{"formula": "Co3CuAg4", "sg": "P4/mmm", "xc": "SevenNet-0 (machine-learned potential)", "energy of formation [eV/atom]": 0.38}
{"formula": "monoclinic HfZr₂VN₄", "sg": "C2", "case": "spins ferromagnetic", "xc": "DFT-PBEsol", "energy of formation [eV/atom]": -1.66}
{"formula": "MoPdPt", "sg": "Cmmm", "xc": "DFT-HSE06", "bulk modulus [GPa]": 250}
{"formula": "Ruddlesden-Popper La₂CoO₄", "sg": "I4/mmm", "xc": "PET-OMat-S (machine-learned potential)", "elastic constant C44 [GPa]": 55.28, "Poisson's ratio (Hill average)": 0.254, "longitudinal speed of sound in a polycrystal [km/s]": 4.994, "transverse speed of sound in a polycrystal [km/s]": 2.869, "elastic Debye temperature [K]": 396.7}